Computed values

TiB (Pnma) by r²SCAN + Boltzmann transport (remark: this method missed its lab check) → phonon-limited electron mean free path at 295 K along the a axis, calculated as ρλ divided by the phonon-limited resistivity 7.43 nm, electron mean free path λ along b at 295 K, from the ρλ product and the phonon-limited resistivity 6.18 nm, phonon-limited electron mean free path at 295 K along the c axis, calculated as ρλ divided by the phonon-limited resistivity 7.29 nm, a-axis electron mean free path at 295 K (current-weighted average) 7.47 nm, current-weighted electron MFP along b at 295 K 6.99 nm, current-weighted electron MFP along c at 295 K 7.52 nm
LiPt7 (Fm-3m) by RPBE + Boltzmann transport (remark: the same calculation in r2SCAN missed its lab check) → electron mean free path at 295 K, ρλ/ρph 4.67 nm, current-weighted electron MFP at 295 K 5.69 nm
Rh2P (Fm-3m) by RPBE + Boltzmann transport (remark: the same calculation in r2SCAN missed its lab check) → electron mean free path at 295 K, ρλ/ρph 22.4 nm, current-weighted electron MFP at 295 K 22.8 nm
D022 VNi3 by PBEsol + Boltzmann transport (remark: the same calculation in r2SCAN missed its lab check) → phonon-limited electron mean free path at 295 K along the a axis, calculated as ρλ divided by the phonon-limited resistivity 8.48 nm, phonon-limited electron mean free path at 295 K along the c axis, calculated as ρλ divided by the phonon-limited resistivity 8.49 nm, a-axis electron mean free path at 295 K (current-weighted average) 9.41 nm, current-weighted electron MFP along c at 295 K 9.47 nm
ScNi2Si2 (I4/mmm) by RPBE + Boltzmann transport (remark: the same calculation in r2SCAN missed its lab check) → phonon-limited electron mean free path at 295 K along the a axis, calculated as ρλ divided by the phonon-limited resistivity 5.43 nm, phonon-limited electron mean free path at 295 K along the c axis, calculated as ρλ divided by the phonon-limited resistivity 5.97 nm, a-axis electron mean free path at 295 K (current-weighted average) 6.30 nm, current-weighted electron MFP along c at 295 K 6.79 nm
L21 AgAuZn2 by r²SCAN + Boltzmann transport (remark: this method missed its lab check) → electron mean free path at 295 K, ρλ/ρph 13.1 nm, current-weighted electron MFP at 295 K 13.9 nm
θ-TaN by r²SCAN + spin-orbit coupling + Boltzmann transport (remark: the same calculation in r2SCAN missed its lab check) → phonon-limited electron mean free path at 295 K along the a axis, calculated as ρλ divided by the phonon-limited resistivity 157 nm, phonon-limited electron mean free path at 295 K along the c axis, calculated as ρλ divided by the phonon-limited resistivity 218 nm, a-axis electron mean free path at 295 K (current-weighted average) 316 nm, current-weighted electron MFP along c at 295 K 345 nm
SrCu2Si2 (I4/mmm) by RPBE + Boltzmann transport (remark: the same calculation in r2SCAN missed its lab check) → phonon-limited electron mean free path at 295 K along the a axis, calculated as ρλ divided by the phonon-limited resistivity 11.8 nm, phonon-limited electron mean free path at 295 K along the c axis, calculated as ρλ divided by the phonon-limited resistivity 13.3 nm, a-axis electron mean free path at 295 K (current-weighted average) 12.3 nm, current-weighted electron MFP along c at 295 K 13.5 nm
LiIr (P-6m2) by r²SCAN + spin-orbit coupling + Boltzmann transport (remark: the same calculation in r2SCAN missed its lab check) → phonon-limited electron mean free path at 295 K along the a axis, calculated as ρλ divided by the phonon-limited resistivity 6.24 nm, phonon-limited electron mean free path at 295 K along the c axis, calculated as ρλ divided by the phonon-limited resistivity 3.38 nm, a-axis electron mean free path at 295 K (current-weighted average) 7.64 nm, current-weighted electron MFP along c at 295 K 5.34 nm
Pt2Si (I4/mmm) by r²SCAN + spin-orbit coupling + Boltzmann transport (remark: the same calculation in r2SCAN missed its lab check) → phonon-limited electron mean free path at 295 K along the a axis, calculated as ρλ divided by the phonon-limited resistivity 32.1 nm, phonon-limited electron mean free path at 295 K along the c axis, calculated as ρλ divided by the phonon-limited resistivity 14.8 nm, a-axis electron mean free path at 295 K (current-weighted average) 36.0 nm, current-weighted electron MFP along c at 295 K 23.9 nm
MgPd5P (P4/mmm) by RPBE + Boltzmann transport (remark: the same calculation in r2SCAN missed its lab check) → phonon-limited electron mean free path at 295 K along the a axis, calculated as ρλ divided by the phonon-limited resistivity 15.7 nm, phonon-limited electron mean free path at 295 K along the c axis, calculated as ρλ divided by the phonon-limited resistivity 14.7 nm, a-axis electron mean free path at 295 K (current-weighted average) 17.5 nm, current-weighted electron MFP along c at 295 K 15.8 nm
OsAl (Pm-3m) by r²SCAN + Boltzmann transport (remark: this method missed its lab check) → electron mean free path at 295 K, ρλ/ρph 8.66 nm, current-weighted electron MFP at 295 K 9.21 nm
CsCl-type RhAl by r²SCAN + spin-orbit coupling + Boltzmann transport (remark: the same calculation in r2SCAN missed its lab check) → electron mean free path at 295 K, ρλ/ρph 41.6 nm, current-weighted electron MFP at 295 K 59.7 nm
antifluorite Rh2As by PBEsol + Boltzmann transport (remark: the same calculation in r2SCAN missed its lab check) → electron mean free path at 295 K, ρλ/ρph 23.6 nm, current-weighted electron MFP at 295 K 24.0 nm
NbRh3 (P6_3/mmc) by r²SCAN + spin-orbit coupling + Boltzmann transport (remark: the same calculation in r2SCAN missed its lab check) → phonon-limited electron mean free path at 295 K along the a axis, calculated as ρλ divided by the phonon-limited resistivity 8.65 nm, phonon-limited electron mean free path at 295 K along the c axis, calculated as ρλ divided by the phonon-limited resistivity 7.72 nm, a-axis electron mean free path at 295 K (current-weighted average) 10.6 nm, current-weighted electron MFP along c at 295 K 9.60 nm
YRh2Si2 (I4/mmm) by RPBE + Boltzmann transport (remark: the same calculation in r2SCAN missed its lab check) → phonon-limited electron mean free path at 295 K along the a axis, calculated as ρλ divided by the phonon-limited resistivity 6.83 nm, phonon-limited electron mean free path at 295 K along the c axis, calculated as ρλ divided by the phonon-limited resistivity 8.63 nm, a-axis electron mean free path at 295 K (current-weighted average) 8.43 nm, current-weighted electron MFP along c at 295 K 9.34 nm